r2SCAN shifted to the HSE06 gap run on cubic AuPF6 (Fm-3m) finished: optical absorption edge at 10 μm⁻¹ (direct transitions only) = 7.41 eV, direct absorption coefficient at 589 nm = 0.00 per μm, ideal solar cell efficiency for a 0.5 μm thick absorber with direct absorption only = 0.3 %
r2SCAN shifted to the HSE06 gap run on cubic Mg3CuK4F12 (Im-3m) finished: optical absorption edge at 10 μm⁻¹ (direct transitions only) = 9.12 eV, direct absorption coefficient at 589 nm = 0.00 per μm, ideal solar cell efficiency for a 0.5 μm thick absorber with direct absorption only = 0.0 %